PBEsol predicts that monoclinic Au₃InSb (P2/m) (ε = +3% along [001], all other strain components zero) (remark: doubtful) has an elastic strain energy of 6.858 meV atom⁻¹. PBE predicts that monoclinic K₃TaNb₂O₉ (Cm) ((001) biaxial strain, ε = +3%) (remark: doubtful) has a hole conductivity effective mass (directional harmonic mean) of 1.638 m_e.